{"compound": "Al2Ba", "space_group": "No. 74", "method": "DFT (PBE)", "volume [Å³/atom]": 27.2}
{"compound": "Th3N2S2F2", "space_group": "No. 119", "method": "vdW-DF3-opt2", "volume [Å³/atom]": 17.1}